DFT results

r2SCAN+rVV10 predicts that O2 on clean CoSi2(111) with a Si-Co-Si trilayer termination (coverage 0.91 per nm², reacted: split into 2 × O (on Si), 1 O-O bond opened) (remark: not checked against measurements; other products may be lower) has a reactive adsorption energy from the gas (negative if exothermic) of -6.03 eV.

HSE06 on r2SCAN geometries gives a Zn atom (neighbours O at 1.92, 1.94 and 2.21 Å; H at 1.65 Å; nearest metal Zn at 2.93 Å; 1.65 Å from the defect) at an O vacancy holding one H (charge 0; as H on metal; the missing O was bonded to 1 In, 1 Ga and 1 Zn; nearest metals Zn at 1.9 Å, In at 2.2 Å, Ga at 2.9 Å, Zn at 3.3 Å and Zn at 3.7 Å) in amorphous 1:3:2 indium-gallium-zinc oxide (remark: a learned potential made the glass; this form is never the stable one in HSE06) a net s spin on the atom (in its PAW sphere) of 0.015 electrons, a net p spin on the atom (in its PAW sphere) of 0.015 electrons and a net d spin on the atom (in its PAW sphere) of 0.003 electrons.